Computed values

Crystal & System & Method & Remark & Result \\
\hline
amorphous In-Zn oxide (In:Zn = 2:1) & Zn atom (neighbours O at 1.89, 2.00, 2.23 and 2.30 Å; H at 1.74 Å; nearest metal In at 3.11 Å; 1.74 Å from the defect) at an O vacancy holding one H (charge +1; as H on metal; the missing O was bonded to 4 In and 1 Zn; nearest metals Zn at 2.1 Å, In at 2.3 Å, In at 2.3 Å, In at 2.5 Å and In at 2.7 Å) & LAK on r2SCAN geometries & such values missed their lab check; a learned potential made the glass & ⁶⁷Zn quadrupolar coupling constant C_Q -27.9 MHz; quadrupole asymmetry parameter η 0.65 \\
amorphous In-Zn oxide (In:Zn = 1:2) & Zn atom (bonded to 4 O; 2.88 Å from the defect) at an O vacancy (charge +2; the missing O was bonded to 2 In and 2 Zn; nearest metals Zn at 1.7 Å, In at 2.2 Å, In at 2.3 Å, Zn at 2.9 Å and Zn at 3.2 Å) & HSE06 on r2SCAN geometries & such values missed their lab check; a learned potential made the glass & ⁶⁷Zn quadrupolar coupling constant C_Q 25.7 MHz \\